- ScHf3Al8 (space group P3m1), neutral Al vacancy (site 3 of 4), 36-atom cell, from the pure elements: TM (remark: doubtful: it includes the strain energy of another functional's geometry) formation energy E_f 2.16 eV